First-principles data

crystal & method & remark & electronic dielectric constant & static dielectric constant \\
\hline
a-Se0.62As0.22Si0.16 & r2SCAN+rVV10 & a learned potential made the glass & 5.89 & 8.25 \\
a-Se0.55Ge0.33As0.12 & r2SCAN+rVV10 & a learned potential made the glass & 8.31 & 13.3 \\
amorphous Zr44La22Al20Hf14 oxide & r2SCAN+rVV10 & a learned potential made the glass & 4.15 & 21.2 \\
amorphous Si56La36Al8 oxynitride with 15% N & r2SCAN+rVV10 & a learned potential made the glass & 3.35 & 12.8 \\
amorphous Zn59In41 oxide & r2SCAN+rVV10 & a learned potential made the glass & 4.49 & 14.4 \\
a-Ti0.33Pb0.28Nb0.2Si0.19O1.82 & r2SCAN+rVV10 & a learned potential made the glass; the cells have voids & 4.26 & 19.7 \\
a-Si0.76Ga0.24Ox & r2SCAN+rVV10 & a learned potential made the glass & 2.33 & 4.94 \\
amorphous La70Ta30 oxide & r2SCAN+rVV10 & a learned potential made the glass & 4.29 & 24.1 \\
a-Se0.75As0.19Ge0.06 & r2SCAN+rVV10 & a learned potential made the glass & 7.34 & 9.93 \\
a-TaNbOx (Ta:Nb = 56:44) & r2SCAN+rVV10 & a learned potential made the glass & 4.27 & 22.3 \\
a-SiH (atomic ratio Si:H = 66:34, density 2.218 g/cm³) & r2SCAN+rVV10 & a learned potential made the glass & 13.4 & 15.8 \\
a-In0.68Si0.26Al0.06O1.63 & r2SCAN+rVV10 & a learned potential made the glass & 3.68 & 13.0 \\